r2SCAN meta-GGA run on ScZr₂N₃(010) surface (Immm) finished: γ_surf = 1.59 J m⁻²
r2SCAN meta-GGA run on Zr₄CN(101) surface (I4₁md) finished: γ_surf = 2.05 J m⁻²
r2SCAN meta-GGA run on Nd₅Pd₂Bi(112) surface (I4/mcm) finished: γ_surf = 0.92 J m⁻²
r2SCAN meta-GGA run on Pb₂HgO₂(SO₄) (P-1), (102)-oriented surface finished: γ_surf = 0.32 J m⁻²
r2SCAN meta-GGA run on CaNi₃Al₂(110) surface (Cmmm), spin-restricted finished: γ_surf = 1.45 J m⁻²
r2SCAN+rVV10 run on Ca₆HfO₈(100) surface (Fm-3m) finished: γ_surf = 0.98 J m⁻²
r2SCAN meta-GGA run on Hf₂Co₃Ni₄(130) surface (C2/m) finished: γ_surf = 2.49 J m⁻²
r2SCAN+rVV10 run on GaAlN₂(100) surface (Pna2₁) finished: γ_surf = 2.35 J m⁻²